DFT results

With RPBE at r²SCAN's lattice, we obtain for interstitial H neighboring F incorporated on the O sublattice in wurtzite beryllium oxide (q = 0, point group Cs) an average distance between the defect H atom and 2 neighboring Be atoms of 1.384 Å and an average distance between the defect F atom and 2 neighboring Be atoms of 1.584 Å.